Simulation summary

We ran r²SCAN+U on CsCoRhF6 (space group Imma) and found that its E(VB) − E(VB−1) in the spin channel of the valence-band maximum is 0.00 eV.
When Hf4C2TeSe (space group P-6m2) is calculated with DFT-r2SCAN, the mean Bader charge on hafnium atoms is 1.76 e, the mean Bader charge on carbon atoms is -2.29 e, the mean Bader charge on tellurium atoms is -1.16 e and the mean Bader charge on selenium atoms is -1.32 e.
When GdCuPb (space group P63/mmc) is calculated with DFT-r2SCAN, the average Bader volume of Gd is 19.2 Å^3, the average Bader volume of Cu is 18.4 Å^3 and the average Bader volume of Pb is 31.4 Å^3.
We ran DFT-r2SCAN on LaOs2B2 (space group Fddd) and found that its N(EF) including spin-orbit coupling is 0.32 per eV per atom and its cohesive energy per atom with spin-orbit coupling (SOC) is 6.87 eV per atom.